DFT results

formula	space group	system	theory	result
Mg3WN3	Cmcm	(001) surface plane, 8.9-Å-thick slab	vdW-DF3-opt2	work function Φ 3.53 eV
VCrPd6	P4/mmm	neutral Cr_Pd (next to 4 Cr and 8 Pd), 32 atoms per supercell	DFT (r2SCAN)	average DOS within approximately ±0.4 eV of the Fermi level 0.953 states/eV per atom; DOS spin polarization near EF 61.03 %; M_tot per cell 22.27 μB; highest spin moment of any atom 3.493 μB
TlGaO2	Ima2	neutral V_Tl, relative to the pure elements, supercell of 32 atoms	DFT (r2SCAN)	formation energy 1.87 eV
HfTi2VN4	P4mm	neutral N vacancy (next to 1 Hf, 1 Ti and 4 V), 32-atom cell	DFT (PBEsol)	average DOS within approximately ±0.4 eV of the Fermi level 0.515 states/eV per atom